DFT results

formula	space group	system	method	remark	result
K3TaS2Se2	Fmm2	-	DFT (PBEsol)	-	formation energy -1.17 eV/atom
LiHfPtAl	F-43m	with the lattice vectors of LiHfPtIn	DFT-LDA	-	computed band gap 1.15 eV
Cd4MgSTe4	R3m	-	PET-MAD-S 1.6+D3(BJ) (machine-learned potential)	-	volume 32.2 Å³/atom
Sn2Si3Ge3	Cm	-	HSE06 hybrid DFT	doubtful	electron effective mass 0.24 m_e
In3AlAsSb3	P3m1	-	DFT (PBEsol)	-	formation energy -0.09 eV/atom
La3AuGa2	P4/mmm	-1.5% biaxial strain in the (001) plane	DFT (PBEsol)	without LO-TO splitting	highest zone-center phonon 132 cm-1
In5As4Sb	I-4m2	ε_[001] = +0.8%, uniaxial	DFT (PBEsol)	-	volume 29.5 Å³/atom
Sn2GeSi	R3m	-3% (0001) biaxial strain	PET-OMAD-S (machine-learned potential)	-	energy relative to the unstrained cell 18.04 meV/atom; mean in-plane stress, positive in tension -3.590 GPa
Mg3HgSe4	P-43m	-	PET-MAD-S 1.6 (machine-learned potential)	-	volume 27.2 Å³/atom
Sr5MgO6	C2/m	under biaxial strain of +3% in the (100) plane, other dimensions fixed	PET-MAD-S 1.6+D3(BJ) (machine-learned potential)	-	energy relative to the unstrained cell 19.61 meV/atom; mean in-plane stress, positive in tension 6.270 GPa
TeSeO6	R32	2:2 superlattice	r2SCAN meta-GGA	-	electron effective mass 0.52 m_e
Ga2Al3P2As3	R3m	-	GFN1-xTB (tight binding)	-	shear modulus (Hill average) 32.55 GPa; Young's modulus (Hill average) 83.73 GPa; elastic constant C11 115.9 GPa; elastic constant C12 43.69 GPa; elastic constant C13 35.99 GPa; elastic constant C33 124.1 GPa
BaAs2Bi	C2/m	-	r2SCAN meta-GGA	-	lattice constant a 12.59 Å; lattice constant b 8.324 Å; lattice constant c 5.264 Å; density 6.463 g/cm³; mean distance to the nearest neighbour 2.731 Å; β of the conventional cell 112.4 °
FrK2TaO4	I-42m	-	DFT (PBEsol)	-	electron effective mass 0.47 m_e
NaTiFeBiO6	R3	-	DFT (PBEsol)	doubtful	formation energy -1.89 eV/atom
WRu5N3	P3m1	-	optB88-vdW	doubtful: it includes the strain energy of another functional's geometry	formation energy 0.32 eV/atom